Q: What does transition-state theory on HSE06-D3(BJ)//r2SCAN+rVV10 give for the reaction C2H5O* + H* → EtOH at a full inhibitor layer of ethanol (bound by EtOH + OH* → C2H5O* + H2O; 3.4 per nm²) on amorphous WO3 with 4.1 × 10¹⁴ OH/cm² (model of W native oxide) (1.46 nm² cell) (remark: r2SCAN+rVV10 missed its lab check on layers' densities and losses; may be too low, as electrons probably enter the slab's coarsely sampled conduction band; one patch of a glass that a learned potential made; the loss may only thin the layer)?
A: The log10(r_net / s⁻¹) per site at 150 °C, competing reactions neglected is -4.6, the log10(r_net / s⁻¹) per site at 250 °C, competing reactions neglected is -0.2, the log10(r_net / s⁻¹) per site at 350 °C, competing reactions neglected is 2.8 and the log10(r_net / s⁻¹) per site at 450 °C, competing reactions neglected is 4.9.

Task: estimate the transition-state theory on HSE06-D3(BJ)//r2SCAN+rVV10 result for the reaction O-H* + Ru(EtCp)2 → O-Ru(EtCp)* + EtCpH (Ru(EtCp)2 = bis(ethylcyclopentadienyl)ruthenium) at a full inhibitor layer of bis(dimethylamino)dimethylsilane (bound by SiMe2(NMe2)2 + H* → SiC4H12N* + C2H7N; 1.8 per nm²), less one molecule per cell, on amorphous Al2O3 surface with an OH density of 7.2 nm⁻² (1.11 nm² cell, gas at 10 Pa) (remark: not checked against measurements; an unconfirmed saddle; one patch of a glass that a learned potential made; the slab has a lower form; with estimated vibrations).
Answer: log10(r_net / s⁻¹) per site at 150 °C, competing reactions neglected -14.0, log10(r_net / s⁻¹) per site at 250 °C, competing reactions neglected -11.6 and log10(r_net / s⁻¹) per site at 350 °C, competing reactions neglected -10.1

Q: What does transition-state theory on optB88-vdW//r2SCAN+rVV10 give for the reaction [C5H7O2]* + RuCpEt(CO)2 → [C5H7O2]Ru(C5H5)Et(CO)* + CO (RuCpEt(CO)2 = dicarbonyl(cyclopentadienyl)(ethyl)ruthenium) at a full inhibitor layer of acetylacetone (enol) (bound by Hacac + NH2* → C5H7O2* + NH3; 3.4 per nm²) on a-Si3N4 with 4.3 NH2/nm² and 4.3 NH/nm² (1.16 nm² cell, gas at 10 Pa) (remark: not checked against measurements; an unconfirmed saddle; its edge-sharing tetrahedra may be unusually reactive; one patch of a glass that a learned potential made; the slab has a lower form; with estimated vibrations)?
A: The log10(r_net / s⁻¹) per site at 150 °C, competing reactions neglected is -18.9, the log10(r_net / s⁻¹) per site at 250 °C, competing reactions neglected is -15.8 and the log10(r_net / s⁻¹) per site at 350 °C, competing reactions neglected is -13.7.

Q: What does transition-state theory on r2SCAN+rVV10 give for the reaction CoCp(CO)2 → Co(C5H5)(CO)* + CO (CoCp(CO)2 = dicarbonyl(cyclopentadienyl)cobalt) on methylated a-SiO2 (SiOCH model) with 2.8 Si-CH3 and 1.4 OH per nm² (1.45 nm² cell, gas at 10 Pa) (remark: this method missed its lab check on sticking probabilities; one patch of a glass that a learned potential made; the slab may have a lower form; with estimated vibrations)?
A: The log10(r_net / s⁻¹) per site at 150 °C, competing reactions neglected is -17.8, the log10(r_net / s⁻¹) per site at 250 °C, competing reactions neglected is -14.1, the log10(r_net / s⁻¹) per site at 350 °C, competing reactions neglected is -11.6 and the log10(r_net / s⁻¹) per site at 450 °C, competing reactions neglected is -9.9.

Task: estimate the transition-state theory on optB88-vdW//r2SCAN+rVV10 result for the reaction Hf(NMe2)4 → C8H23HfN4* + H* (by C-H scission; Hf(NMe2)4 = tetrakis(dimethylamido)hafnium) at a full inhibitor layer of (dimethylamino)trimethylsilane (bound by SiMe3(NMe2) → SiC5H14N* + ½ H2; 1.9 per nm²), less one molecule per cell, on clean ruthenium (0001) surface (1.57 nm² cell, gas at 10 Pa) (remark: not checked against measurements; an unconfirmed saddle; the inhibitors move aside, over an unknown barrier; with estimated vibrations).
Answer: log10(r_net / s⁻¹) per site at 150 °C, competing reactions neglected 4.1, log10(r_net / s⁻¹) per site at 250 °C, competing reactions neglected 4.1 and log10(r_net / s⁻¹) per site at 350 °C, competing reactions neglected 4.0

Task: estimate the transition-state theory on optB88-vdW//r2SCAN+rVV10 result for the reaction MoOCl4 → MoOCl3* + Cl* at a full inhibitor layer of acetic acid (bound by AcOH → C2H3O* + O* + ½ H2; 3.9 per nm²), less one molecule per cell, on clean molybdenum (110) surface (1.54 nm² cell, gas at 10 Pa) (remark: not checked against measurements; from a constrained structure, not a true saddle; the product can fall back, so it assumes a further step that takes 1 s; with estimated vibrations).
Answer: log10(r_net / s⁻¹) per site at 250 °C, competing reactions neglected 3.7, log10(r_net / s⁻¹) per site at 400 °C, competing reactions neglected 3.0 and log10(r_net / s⁻¹) per site at 550 °C, competing reactions neglected 2.4

Task: estimate the transition-state theory on optB88-vdW//r2SCAN+rVV10 result for the reaction Hf(NMe2)4 → HfC8H24N4(H)* (in which the surface's O-H bond parts, with what it took from the surface in brackets; Hf(NMe2)4 = tetrakis(dimethylamido)hafnium) at a full inhibitor layer of methanethiol (bound by MeSH + OH* → CH3S* + H2O; 3.3 per nm²), less one molecule per cell, on amorphous HfO2 surface with an OH density of 6.7 nm⁻² (1.19 nm² cell, gas at 10 Pa) (remark: not checked against measurements; one patch of a glass that a learned potential made; the product can fall back, so it assumes a further step that takes 1 s; with estimated vibrations).
Answer: log10(r_net / s⁻¹) per site at 150 °C, competing reactions neglected 1.4, log10(r_net / s⁻¹) per site at 250 °C, competing reactions neglected -2.9 and log10(r_net / s⁻¹) per site at 350 °C, competing reactions neglected -5.7

Q: What does transition-state theory on rev-vdW-DF2//r2SCAN+rVV10 give for the reaction O-H* + Hf(NMe2)4 → O-Hf(NMe2)3* + HNMe2 (Hf(NMe2)4 = tetrakis(dimethylamido)hafnium) at a full inhibitor layer of (dimethylamino)trimethylsilane (bound by SiMe3(NMe2) + H* → SiC3H9* + C2H7N; 2.7 per nm²) on amorphous MoO3 with 4.1 OH per nm² (a model of molybdenum's native oxide) (1.46 nm² cell, gas at 10 Pa) (remark: not checked against measurements; a surface atom is drawn up, over an unknown barrier; from a constrained structure, not a true saddle; its electronic state is in doubt; may be too low, as electrons probably enter the slab's coarsely sampled conduction band; one patch of a glass that a learned potential made; the top may be a constrained point on the way into the layer; with estimated vibrations)?
A: The log10(r_net / s⁻¹) per site at 150 °C, competing reactions neglected is -6.8, the log10(r_net / s⁻¹) per site at 250 °C, competing reactions neglected is -6.2 and the log10(r_net / s⁻¹) per site at 350 °C, competing reactions neglected is -5.8.

Task: estimate the transition-state theory on optB88-vdW//r2SCAN+rVV10 result for the reaction HexSH → SH* + C6H13* (HexSH = hexanethiol) on bare Cu(111) (0.88 nm² cell, gas at 10 Pa) (remark: r2SCAN+rVV10 missed its lab check on sticking probabilities; crowded by its periodic images; the product can fall back, so it assumes a further step that takes 1 s; with estimated vibrations).
Answer: log10(r_net / s⁻¹) per site at 150 °C, competing reactions neglected -2.6, log10(r_net / s⁻¹) per site at 250 °C, competing reactions neglected -4.6, log10(r_net / s⁻¹) per site at 350 °C, competing reactions neglected -6.2 and log10(r_net / s⁻¹) per site at 450 °C, competing reactions neglected -7.3

Q: What does transition-state theory on r2SCAN+rVV10 give for the reaction Mo(CO)6 → Mo(CO)5* + CO* at a full inhibitor layer of pyrrole (bound by pyrrole → C4H4N* + ½ H2; 4.7 per nm²), less one molecule per cell, on clean tungsten (110) surface (1.48 nm² cell, gas at 10 Pa) (remark: not checked against measurements; from a constrained structure, not a true saddle; the product can fall back, so it assumes a further step that takes 1 s; with estimated vibrations)?
A: The log10(r_net / s⁻¹) per site at 150 °C, competing reactions neglected is 4.1, the log10(r_net / s⁻¹) per site at 250 °C, competing reactions neglected is 2.3 and the log10(r_net / s⁻¹) per site at 350 °C, competing reactions neglected is -0.5.

Task: estimate the transition-state theory on r2SCAN+rVV10 result for the reaction AlMe3 → AlMe2* + Me* (AlMe3 = trimethylaluminium) on Cu2O(100) with 5.6 bridging OH/nm² (model of native copper oxide) (1.43 nm² cell, gas at 10 Pa) (remark: this method missed its lab check on sticking probabilities; the product can fall back, so it assumes a further step that takes 1 s; the saddle covers only part of the step; with estimated vibrations).
Answer: log10(r_net / s⁻¹) per site at 150 °C, competing reactions neglected -4.3, log10(r_net / s⁻¹) per site at 250 °C, competing reactions neglected -4.2, log10(r_net / s⁻¹) per site at 350 °C, competing reactions neglected -5.7 and log10(r_net / s⁻¹) per site at 450 °C, competing reactions neglected -6.8

Q: What does transition-state theory on HSE06-D3(BJ)//r2SCAN+rVV10 give for the reaction O-H* + Ru(EtCp)2 → O-Ru(EtCp)* + EtCpH (Ru(EtCp)2 = bis(ethylcyclopentadienyl)ruthenium) at a full inhibitor layer of 3-hexyne (bound by hexyne + H* → C6H11*; 3.0 per nm²) on hydroxylated monoclinic ZrO2(-111), with 4.5 bridging OH per nm² (1.33 nm² cell, gas at 10 Pa) (remark: not checked against measurements; from a constrained structure, not a true saddle; the final products' energy is unknown; with estimated vibrations)?
A: The log10(r_net / s⁻¹) per site at 150 °C, competing reactions neglected is -63.9, the log10(r_net / s⁻¹) per site at 250 °C, competing reactions neglected is -52.1 and the log10(r_net / s⁻¹) per site at 350 °C, competing reactions neglected is -44.0.